Computed values

r2SCAN+rVV10//rev-vdW-DF2 predicts that the elementary step CH₂CHCCH₂* + * → CH₂CCHCH* + H* on Ru(101̄5) (remark: not checked against measurements) has a reaction energy with each species adsorbed separately of -0.41 eV.

rev-vdW-DF2 predicts that the reaction CHC* → C2* + H* on Mo(110) precovered with 14.3 O per nm² (1.12 nm² cell) (remark: not checked against measurements; the surface itself rearranges; the layer rearranges into a higher form than its reference, and a lower one may exist; an adsorbed atom has sunk below the surface; the search may have missed a lower arrangement of the layer) has a reaction energy with each species adsorbed separately of 0.25 eV.